First-principles data

Σ9 (111)/(-1-15)[1-10] asymmetric tilt grain boundary in diamond-cubic Si
functional: DFT-PBEsol
remark: from thin grains and few k-points, so it can be tenths of an eV off
highest occupied level relative to the bulk valence band maximum: -0.10 eV
lowest empty level relative to the bulk conduction band minimum: 0.04 eV

the Σ3 (441)/(225)[1-10] asymmetric tilt grain boundary in rock-salt MgO
functional: DFT-PBEsol
remark: from thin grains and few k-points, so it can be tenths of an eV off; the two grains' band edges are offset, which narrows the gap
highest occupied level relative to the bulk valence band maximum: 0.78 eV
lowest empty level relative to the bulk conduction band minimum: -0.99 eV